Computed values

Calculations on the reaction Ni(iPr-amd)2* → Ni(iPr-amd)* + iPr-amd* on Al/Ni-terminated NiAl(110) precovered with 1.8 CH3CH(CH2)CH3 per nm² (1.64 nm² cell, iPr-amd: N,N'-diisopropylacetamidinate) with rev-vdW-DF2 (remark: the barrier may be far too high, as the path may not begin at the reactant's lowest pose; the surface itself rearranges; the layer rearranges into a higher form than its reference, and a lower one may exist) yield a d(Ni–N) at the transition state for the bond being cleaved of 2.86 Å, a ν‡ (magnitude of the imaginary frequency, fixed slab) of 65 cm^-1, a Q$_{ads}$^TS (Bader, net) of -1.11 e and a ZPE correction to the forward barrier of 0.00 eV.